Computed values

Compound; System; Functional; Ni–F bond length [Å]; Ni–OH₂ distance [Å]
[NiF4(H2O)2]⁻(aq); octahedral coordination, spin doublet; B3LYP-D4/C-PCM with no outer waters; 1.832; 2.160